BiAuRb$_2$ (space group Cmcm) by DFT (r2SCAN) → calculated least direct gap 1.16 eV
AlNa$_3$As$_2$ (space group Ibam) by vdW-DF3-opt2 → density 2.84 g/cm³, energy above competing phases -32 meV/atom; vs lab value: density 2.8 g/cm³ (orthorhombic, calculated from lattice parameters, X-ray)
SbOF (space group C2221) by DFT-PBE → density 4.79 g/cm³, energy above competing phases 150 meV/atom, cohesive energy 3.95 eV/atom
CaHfO2(OH)2 (space group Pnc2), no spin by r²SCAN+rVV10 → formation energy -2.69 eV/atom